First-principles data

Calculations on cubic LiTiIrSn (No. 216) with LDA yield a ΔEf of -0.72 eV atom⁻¹.
Calculations on monoclinic BaMg2SbBi (No. 8) with r2SCAN+D3(BJ) yield a theoretical energy gap of 1.11 eV.
Calculations on trigonal Ba2CdH6 (No. 164) with r2SCAN yield a ρ of 4.981 g/cc, a mean NN distance of 2.193 Å, a unit cell dimension a of 5.757 Å, a unit-cell edge length c of 4.567 Å and an avg. NN distance at the Cd site (6 neighbors) of 2.029 Å.
Calculations on rhombohedral Sn9Si (No. 160) (+1% biaxial strain parallel to (0001)) with r2SCAN (remark: without LO-TO splitting) yield a highest-frequency Γ mode without LO–TO splitting of 322 cm^-1.
Calculations on Na2BaPtO4 (I-4m2) with HSE03 (remark: without LO-TO splitting) yield a highest-frequency Γ mode without LO–TO splitting of 730 cm^-1.
Calculations on tetragonal ScCuSe2 (No. 113) with HSE06 yield a bulk modulus of 71 GPa.
With PBEsol, we obtain for monoclinic Cd5MgS4TeSe (No. 6) a longitudinal sound speed in the polycrystalline material of 3.965 km/s, a polycrystalline transverse sound velocity of 1.832 km/s and a θD from elastic constants of 206.6 K.
When unstrained CMo2 (CMo2 type, hexagonal, P-3m1) is measured, the density is 9.06 g/cm³ (x-ray). When unstrained CMo2 (CMo2 type, pseudohexagonal, P-3m1) is measured, a = 3.002, c = 4.729 Å. With r2SCAN, we obtain for CMo2 (P-3m1) (+1.5% biaxial strain in the (10-10) plane) a unit-cell edge length c of 4.717 Å, a ρ of 8.865 g/cc, a mean NN distance of 2.108 Å, a minimum first-shell coordination distance d_min of Mo of 2.108 Å, a longest Mo bond length in the first coordination shell of 2.129 Å and a perpendicular strain ε⊥ along the (10-10) normal of -1.010 %.
Calculations on cubic Sc4Fe3Ru (No. 229) with WC (remark: doubtful: it includes the strain energy of another functional's geometry) yield an alloy formation enthalpy from the Pm-3m parent compounds ScFe and ScRu of 2.901 meV/atom.
Calculations on orthorhombic CaAg3Al2 (No. 65) with HSE06 yield a theoretical energy gap of 0.00 eV.
Calculations on Sr6Ca2N4Se (R3m) (-0.8% biaxial strain in the (0001) plane) with HSE06 yield a theoretical direct gap Eg,dir of 0.747 eV, an E_strain of 0.865 meV/atom and an average in-plane stress (tensile positive) of -0.655 GPa.
With rMS-RPBEl, we obtain for cubic Cs3TeO4F (No. 215) (+1.5% biaxial strain parallel to (111)) an E_strain of 0.680 meV/atom and an average in-plane stress (tensile positive) of 0.357 GPa.
Calculations on orthorhombic Y2Pt2Zn (No. 71) with PBEsol yield a volume per atom of 20.0 Å³/atom.
With HSE06, we obtain for Nb6W (C2/m) a ΔEf of -0.01 eV atom⁻¹.
With HSEsol, we obtain for Al3NiPt4 (I4/mmm) a mean density of states in a window of roughly ±0.4 eV centred on EF of 0.295 states/eV per atom and a highest phonon frequency at q = 0 for the cell used in the calculation of 360.3 cm^-1.
Calculations on monoclinic Sr4PbTe3Se2 (No. 8) with optB88-vdW (remark: doubtful: it includes the strain energy of another functional's geometry) yield an alloy formation enthalpy from the I4/m parent compounds Sr4PbSe5 and Sr4PbTe5 of 17.74 meV/atom.